First-principles data

triclinic C₁₆H₁₃FO₃S in No. 2 by r2SCAN+rVV10 => distance to the next valence band 0.08 eV
tetragonal magnesium sulfate in No. 141 by r²SCAN => distance to the next valence band 0.10 eV
tetragonal CeYAsO₂ in No. 107 by r²SCAN => distance to the next valence band 0.00 eV
orthorhombic Sr₅Ga₂As₆ in No. 55 by r2SCAN+rVV10 => distance to the next valence band 0.00 eV
monoclinic La₂SnF₈ in No. 12 by r²SCAN => distance to the next valence band 2.32 eV
trigonal CsLuCr₂O₈ in No. 164 by r²SCAN => distance to the next valence band 0.03 eV
Na2LiBi in P63/mmc by r2SCAN+rVV10 => distance to the next valence band 0.00 eV
MgCdI4 in R-3m by r2SCAN+rVV10 => distance to the next valence band 0.00 eV